Simulation summary

Nb2CN [#44], (100) surface, d_slab = 6.0 Å by DFT (PBE) -> mean density of states in a window of roughly ±0.2 eV centred on EF 0.645 states/eV per atom
hcp Co [#194], (10-10) surface, d_slab = 12.8 Å by DFT (PBE) -> mean density of states in a window of roughly ±0.2 eV centred on EF 0.894 states/eV per atom, spin polarization ratio near the Fermi energy -64.43 %, maximum local spin moment 1.787 Bohr magnetons
ScAg, (110) film, about 10 Å thick by DFT (PBEsol) -> mean density of states in a window of roughly ±0.2 eV centred on EF 1.081 states/eV per atom
MnSnH3 [#63] by DFT-LDA -> mean density of states in a window of roughly ±0.2 eV centred on EF 0.295 states/eV per atom